First-principles data

Q: What does WC give for LaCu in P63/mmc?
A: The D(E) averaged from about 0.2 eV below to about 0.2 eV above EF is 1.277 states/eV per atom and the average electron speed at the Fermi level is 3.010 10⁵ m/s.

Q: What does LAK give for MgZr2Ti in P4/mmm?
A: The D(E) averaged from about 0.2 eV below to about 0.2 eV above EF is 0.831 states/eV per atom and the average electron speed at the Fermi level is 2.635 10⁵ m/s.

Q: What does PBEsol+SOC give for BaPdGa in P4/nmm?
A: The D(E) averaged from about 0.2 eV below to about 0.2 eV above EF is 0.702 states/eV per atom.

Q: What does r2SCAN-L give for FeB-type TiSi in Pnma?
A: The D(E) averaged from about 0.2 eV below to about 0.2 eV above EF is 0.304 states/eV per atom.

Task: estimate the r2SCAN meta-GGA result for Y3In in P4/mmm.
Answer: D(E) averaged from about 0.2 eV below to about 0.2 eV above EF 1.081 states/eV per atom, average electron speed at the Fermi level 2.391 10⁵ m/s, intraband plasma frequency ωp (isotropic average) 2.832 eV, ωp (basal plane) 3.005 eV, unscreened plasma frequency along c 2.450 eV and directionally averaged resistivity–mean free path product 19.39 10⁻¹⁶ Ω m²

Task: estimate the HSE06 hybrid DFT result for hexagonal Pd2Ge (-3% biaxial strain parallel to (0001)).
Answer: D(E) averaged from about 0.2 eV below to about 0.2 eV above EF 0.171 states/eV per atom, ΔE vs. the undeformed cell 14.40 meV/atom and mean in-plane stress (negative in compression) -5.014 GPa

Task: estimate the r2SCAN+SOC result for SrCuO2 in Cmcm (-1% biaxial strain parallel to (010)) (remark: doubtful: a missing or small moment may come from starting with too little spin, or none).
Answer: D(E) averaged from about 0.2 eV below to about 0.2 eV above EF 0.169 states/eV per atom

Q: What does r2SCAN meta-GGA give for MgScPtAg in F-43m?
A: The D(E) averaged from about 0.2 eV below to about 0.2 eV above EF is 0.537 states/eV per atom, the average electron speed at the Fermi level is 6.509 10⁵ m/s, the shear modulus (VRH average) is 38.28 GPa, the isotropic Young's modulus in the Voigt–Reuss–Hill (VRH) scheme is 103.0 GPa, the c11 is 142.6 GPa and the c12 is 95.20 GPa.

Task: estimate the r2SCAN meta-GGA result for Pt2AgZn in P4/mmm.
Answer: D(E) averaged from about 0.2 eV below to about 0.2 eV above EF 0.305 states/eV per atom, intraband plasma frequency ωp (isotropic average) 7.466 eV, ωp (basal plane) 7.778 eV, unscreened plasma frequency along c 6.801 eV, directionally averaged resistivity–mean free path product 9.308 10⁻¹⁶ Ω m² and in-plane ρλ product 8.308 10⁻¹⁶ Ω m²

Q: What does LDA (VWN) give for InPdAu6 in I4/mmm?
A: The D(E) averaged from about 0.2 eV below to about 0.2 eV above EF is 0.320 states/eV per atom.

Q: What does GGA-PBEsol give for Nb4N3 in Cmmm?
A: The D(E) averaged from about 0.2 eV below to about 0.2 eV above EF is 0.459 states/eV per atom, the shear modulus (VRH average) is 136.2 GPa, the isotropic Young's modulus in the Voigt–Reuss–Hill (VRH) scheme is 355.5 GPa, the VRH Poisson's ratio is 0.305, the longitudinal sound speed in the polycrystalline material is 7.593 km/s and the vt (polycrystal) is 4.024 km/s.

Task: estimate the r2SCAN meta-GGA result for D022 NbPd3 in I4/mmm (+1.8% shear strain between [110] and [001]).
Answer: D(E) averaged from about 0.2 eV below to about 0.2 eV above EF 0.453 states/eV per atom, average electron speed at the Fermi level 4.744 10⁵ m/s, ΔE vs. the undeformed cell 1.735 meV/atom and shear stress τ 2.026 GPa

Task: estimate the r2SCAN+rVV10 result for Zr2NiSn in P21/m.
Answer: D(E) averaged from about 0.2 eV below to about 0.2 eV above EF 0.817 states/eV per atom

Task: estimate the PBEsol+SOC result for CrB-type YSi.
Answer: D(E) averaged from about 0.2 eV below to about 0.2 eV above EF 0.543 states/eV per atom and average electron speed at the Fermi level 4.274 10⁵ m/s

Q: What does HSE12s give for Ti3Cu4Ge2 in P-62m?
A: The D(E) averaged from about 0.2 eV below to about 0.2 eV above EF is 0.379 states/eV per atom.

Task: estimate the r2SCAN+rVV10+SOC result for Sn2Cd2SeTe3 in R3m (same cell size and shape as Sn2Ge2SeTe3).
Answer: D(E) averaged from about 0.2 eV below to about 0.2 eV above EF 0.198 states/eV per atom